* polar orthorhombic (Pca21) Hf0.5Zr0.5O2 with Al on 6.25% of the cation sites and compensating vacancies on 1.56% of the O sites, (001) film at +1% biaxial strain, one quasi-random Hf15Zr15Al2O63 cell, uniform polarization reversal with the polar and spacer layers swapping roles: DFT-LDA (remark: the same calculation in r2SCAN+rVV10 missed its lab check; real films switch at far lower fields) E$_{c}$ (intrinsic, max. path slope, forward) 24.0 MV/cm, E$_{c}$ (intrinsic, max. path slope, backward) 20.3 MV/cm
* polar orthorhombic (Pca21) Hf0.5Zr0.5O2 with Mg on 6.25% of the cation sites and compensating vacancies on 3.12% of the O sites, (111) film at 0% biaxial strain, one quasi-random Hf15Zr15Mg2O62 cell, uniform polarization reversal with oxygen crossing the cation planes, through Pbcm: DFT (PBEsol) (remark: the same calculation in r2SCAN+rVV10 missed its lab check; real films switch at far lower fields) E$_{c}$ (intrinsic, max. path slope, forward) 19.9 MV/cm, E$_{c}$ (intrinsic, max. path slope, backward) 16.1 MV/cm
* polar orthorhombic (Pca21) Hf$_{0.5}$Zr$_{0.5}$O$_{2}$ with Er on 6.25% of the cation sites and compensating vacancies on 1.56% of the O sites, (001) film at -2% biaxial strain, one quasi-random Hf15Zr15Er2O63 cell, uniform polarization reversal with oxygen crossing the cation planes, through Pbcm: DFT (PBEsol) (remark: the same calculation in r2SCAN+rVV10 missed its lab check; real films switch at far lower fields) E$_{c}$ (intrinsic, max. path slope, forward) 18.8 MV/cm, E$_{c}$ (intrinsic, max. path slope, backward) 18.1 MV/cm
* polar orthorhombic (Pca21) ZrO$_{2}$ with Zn on 3.12% of the cation sites and compensating vacancies on 1.56% of the O sites, (111) film at +2% biaxial strain, one quasi-random Zr31ZnO63 cell, uniform polarization reversal through the tetragonal structure: r2SCAN+rVV10 (remark: this method missed its lab check; real films switch at far lower fields) E$_{c}$ (intrinsic, max. path slope, forward) 5.4 MV/cm, E$_{c}$ (intrinsic, max. path slope, backward) 5.3 MV/cm